Calculated properties

La2MgAu3Sn4 intermetallic (space group P-4m2, #115)
functional: r2SCAN meta-GGA
imaginary part of the dielectric constant due to interband transitions at 3 eV: 16
imaginary part of the dielectric constant due to interband transitions at 5 eV: 6.5

AcPdSbH (space group P3m1, #156)
functional: r2SCAN meta-GGA
imaginary part of the dielectric constant due to interband transitions at 3 eV: 9.5
imaginary part of the dielectric constant due to interband transitions at 5 eV: 8.1

nickel gallium phosphide (Ni4GaP) (space group Pmc21, #26)
functional: r2SCAN meta-GGA
imaginary part of the dielectric constant due to interband transitions at 0.5 eV: 40
imaginary part of the dielectric constant due to interband transitions at 0.75 eV: 39
imaginary part of the dielectric constant due to interband transitions at 1 eV: 41
imaginary part of the dielectric constant due to interband transitions at 1.25 eV: 35
imaginary part of the dielectric constant due to interband transitions at 1.5 eV: 26
imaginary part of the dielectric constant due to interband transitions at 2 eV: 22

A15 Nb3Al (space group Pm-3n, #223)
functional: r2SCAN meta-GGA
imaginary part of the dielectric constant due to interband transitions at 3 eV: 22
imaginary part of the dielectric constant due to interband transitions at 5 eV: 11

Y5Mg4Al4 intermetallic (space group I4/m, #87)
functional: r2SCAN meta-GGA
imaginary part of the dielectric constant due to interband transitions at 3 eV: 11
imaginary part of the dielectric constant due to interband transitions at 5 eV: 6.0

calcium yttrium iridium germanide (CaYIr2Ge4) (space group Immm, #71)
functional: r2SCAN meta-GGA
imaginary part of the dielectric constant due to interband transitions at 0.5 eV: 38
imaginary part of the dielectric constant due to interband transitions at 0.75 eV: 34
imaginary part of the dielectric constant due to interband transitions at 1 eV: 24
imaginary part of the dielectric constant due to interband transitions at 1.25 eV: 20
imaginary part of the dielectric constant due to interband transitions at 1.5 eV: 18
imaginary part of the dielectric constant due to interband transitions at 2 eV: 15

VFe2 intermetallic (space group I4/mmm, #139)
functional: r2SCAN meta-GGA
imaginary part of the dielectric constant due to interband transitions at 0.5 eV: 34
imaginary part of the dielectric constant due to interband transitions at 0.75 eV: 39
imaginary part of the dielectric constant due to interband transitions at 1 eV: 30
imaginary part of the dielectric constant due to interband transitions at 1.25 eV: 28
imaginary part of the dielectric constant due to interband transitions at 1.5 eV: 24
imaginary part of the dielectric constant due to interband transitions at 2 eV: 22

BaIrAl2 intermetallic (space group R3m, #160)
functional: r2SCAN meta-GGA
imaginary part of the dielectric constant due to interband transitions at 0.5 eV: 23
imaginary part of the dielectric constant due to interband transitions at 0.75 eV: 40
imaginary part of the dielectric constant due to interband transitions at 1 eV: 28
imaginary part of the dielectric constant due to interband transitions at 1.25 eV: 25
imaginary part of the dielectric constant due to interband transitions at 1.5 eV: 19
imaginary part of the dielectric constant due to interband transitions at 2 eV: 9.0

barium silver antimonide (BaAgSb2) (space group P4/nmm, #129)
functional: r2SCAN+rVV10
imaginary part of the dielectric constant due to interband transitions at 0.5 eV: 44
imaginary part of the dielectric constant due to interband transitions at 0.75 eV: 20
imaginary part of the dielectric constant due to interband transitions at 1 eV: 11
imaginary part of the dielectric constant due to interband transitions at 1.25 eV: 4.9
imaginary part of the dielectric constant due to interband transitions at 1.5 eV: 3.5
imaginary part of the dielectric constant due to interband transitions at 2 eV: 3.3

Mg3Ag2Al intermetallic (space group Fd-3m, #227)
functional: r2SCAN meta-GGA
imaginary part of the dielectric constant due to interband transitions at 3 eV: 8.7
imaginary part of the dielectric constant due to interband transitions at 5 eV: 1.9

calcium platinum silicide (Ca2Pt2Si3) (space group Cmcm, #63)
functional: r2SCAN meta-GGA
imaginary part of the dielectric constant due to interband transitions at 3 eV: 13
imaginary part of the dielectric constant due to interband transitions at 5 eV: 7.5

Ba5Au4Zn intermetallic (space group P4/mmm, #123)
functional: r2SCAN meta-GGA
imaginary part of the dielectric constant due to interband transitions at 0.5 eV: 26
imaginary part of the dielectric constant due to interband transitions at 0.75 eV: 7.9
imaginary part of the dielectric constant due to interband transitions at 1 eV: 7.0
imaginary part of the dielectric constant due to interband transitions at 1.25 eV: 8.3
imaginary part of the dielectric constant due to interband transitions at 1.5 eV: 8.6
imaginary part of the dielectric constant due to interband transitions at 2 eV: 5.9

HfNiIrIn intermetallic (space group F-43m, #216)
functional: r2SCAN meta-GGA
imaginary part of the dielectric constant due to interband transitions at 3 eV: 15
imaginary part of the dielectric constant due to interband transitions at 5 eV: 13

MgZr4SnC2 (space group P-6m2)
functional: r2SCAN meta-GGA
imaginary part of the dielectric constant due to interband transitions at 0.5 eV: 63
imaginary part of the dielectric constant due to interband transitions at 0.75 eV: 35
imaginary part of the dielectric constant due to interband transitions at 1 eV: 24
imaginary part of the dielectric constant due to interband transitions at 1.25 eV: 23
imaginary part of the dielectric constant due to interband transitions at 1.5 eV: 18
imaginary part of the dielectric constant due to interband transitions at 2 eV: 13

SrMgRhZn (space group R3m)
functional: r2SCAN meta-GGA
imaginary part of the dielectric constant due to interband transitions at 0.5 eV: 103
imaginary part of the dielectric constant due to interband transitions at 0.75 eV: 33
imaginary part of the dielectric constant due to interband transitions at 1 eV: 24
imaginary part of the dielectric constant due to interband transitions at 1.25 eV: 17
imaginary part of the dielectric constant due to interband transitions at 1.5 eV: 14
imaginary part of the dielectric constant due to interband transitions at 2 eV: 14

LaScGa6 intermetallic (space group P4/mmm, #123)
functional: r2SCAN meta-GGA
imaginary part of the dielectric constant due to interband transitions at 0.5 eV: 86
imaginary part of the dielectric constant due to interband transitions at 0.75 eV: 41
imaginary part of the dielectric constant due to interband transitions at 1 eV: 34
imaginary part of the dielectric constant due to interband transitions at 1.25 eV: 41
imaginary part of the dielectric constant due to interband transitions at 1.5 eV: 43
imaginary part of the dielectric constant due to interband transitions at 2 eV: 31

Mg5Pd4Ag intermetallic (space group P4/mmm, #123)
functional: r2SCAN meta-GGA
imaginary part of the dielectric constant due to interband transitions at 3 eV: 5.8
imaginary part of the dielectric constant due to interband transitions at 5 eV: 3.8

Pt6ZnAl intermetallic (space group P4/mmm, #123)
functional: r2SCAN meta-GGA
imaginary part of the dielectric constant due to interband transitions at 3 eV: 13
imaginary part of the dielectric constant due to interband transitions at 5 eV: 5.7

zirconium aluminum boride (ZrAl2B6) (space group P6/mmm, #191)
functional: r2SCAN meta-GGA
imaginary part of the dielectric constant due to interband transitions at 0.5 eV: 52
imaginary part of the dielectric constant due to interband transitions at 0.75 eV: 30
imaginary part of the dielectric constant due to interband transitions at 1 eV: 17
imaginary part of the dielectric constant due to interband transitions at 1.25 eV: 10
imaginary part of the dielectric constant due to interband transitions at 1.5 eV: 11
imaginary part of the dielectric constant due to interband transitions at 2 eV: 12

cesium selenide (CsSe2) (space group C2/c, #15)
functional: r2SCAN+rVV10
imaginary part of the dielectric constant due to interband transitions at 0.5 eV: 22
imaginary part of the dielectric constant due to interband transitions at 0.75 eV: 13
imaginary part of the dielectric constant due to interband transitions at 1 eV: 8.4
imaginary part of the dielectric constant due to interband transitions at 1.25 eV: 4.9
imaginary part of the dielectric constant due to interband transitions at 1.5 eV: 4.2
imaginary part of the dielectric constant due to interband transitions at 2 eV: 5.2

TaRuIrPt intermetallic (space group Pmmm, #47)
functional: r2SCAN meta-GGA
imaginary part of the dielectric constant due to interband transitions at 3 eV: 34
imaginary part of the dielectric constant due to interband transitions at 5 eV: 13

LaZn3In intermetallic (space group Cmme, #67)
functional: r2SCAN meta-GGA
imaginary part of the dielectric constant due to interband transitions at 0.5 eV: 50
imaginary part of the dielectric constant due to interband transitions at 0.75 eV: 37
imaginary part of the dielectric constant due to interband transitions at 1 eV: 28
imaginary part of the dielectric constant due to interband transitions at 1.25 eV: 22
imaginary part of the dielectric constant due to interband transitions at 1.5 eV: 17
imaginary part of the dielectric constant due to interband transitions at 2 eV: 20

Ta6WRh (space group I4/mmm)
functional: r2SCAN meta-GGA
imaginary part of the dielectric constant due to interband transitions at 0.5 eV: 78
imaginary part of the dielectric constant due to interband transitions at 0.75 eV: 50
imaginary part of the dielectric constant due to interband transitions at 1 eV: 47
imaginary part of the dielectric constant due to interband transitions at 1.25 eV: 45
imaginary part of the dielectric constant due to interband transitions at 1.5 eV: 35
imaginary part of the dielectric constant due to interband transitions at 2 eV: 25

trigonal PtBi2 (space group P31m, #157)
functional: r2SCAN+rVV10
imaginary part of the dielectric constant due to interband transitions at 3 eV: 16
imaginary part of the dielectric constant due to interband transitions at 5 eV: 6.5

NiCu4Sn intermetallic (space group Pmmn, #59)
functional: r2SCAN meta-GGA
imaginary part of the dielectric constant due to interband transitions at 3 eV: 8.7
imaginary part of the dielectric constant due to interband transitions at 5 eV: 8.0

ScRh4Zn3 intermetallic (space group R-3m, #166)
functional: r2SCAN meta-GGA
imaginary part of the dielectric constant due to interband transitions at 3 eV: 14
imaginary part of the dielectric constant due to interband transitions at 5 eV: 9.1

V2WRh5 intermetallic (space group Pbam, #55)
functional: r2SCAN meta-GGA
imaginary part of the dielectric constant due to interband transitions at 0.5 eV: 105
imaginary part of the dielectric constant due to interband transitions at 0.75 eV: 110
imaginary part of the dielectric constant due to interband transitions at 1 eV: 92
imaginary part of the dielectric constant due to interband transitions at 1.25 eV: 72
imaginary part of the dielectric constant due to interband transitions at 1.5 eV: 55
imaginary part of the dielectric constant due to interband transitions at 2 eV: 41

Pd4Zn5Al intermetallic (space group C2/m, #12)
functional: r2SCAN meta-GGA
imaginary part of the dielectric constant due to interband transitions at 3 eV: 6.6
imaginary part of the dielectric constant due to interband transitions at 5 eV: 6.5

Pt6InBi intermetallic (space group P4/mmm, #123)
functional: r2SCAN meta-GGA
imaginary part of the dielectric constant due to interband transitions at 3 eV: 21
imaginary part of the dielectric constant due to interband transitions at 5 eV: 7.4

Sr2PdAu7 intermetallic (space group P-4m2, #115)
functional: r2SCAN meta-GGA
imaginary part of the dielectric constant due to interband transitions at 3 eV: 8.9
imaginary part of the dielectric constant due to interband transitions at 5 eV: 5.9

hafnium rhodium antimonide (Hf2Rh5Sb) (space group Pbam, #55)
functional: r2SCAN meta-GGA
imaginary part of the dielectric constant due to interband transitions at 3 eV: 20
imaginary part of the dielectric constant due to interband transitions at 5 eV: 12

Sc6As2P3Te (space group C2/m, #12)
functional: r2SCAN meta-GGA
imaginary part of the dielectric constant due to interband transitions at 3 eV: 12
imaginary part of the dielectric constant due to interband transitions at 5 eV: 9.0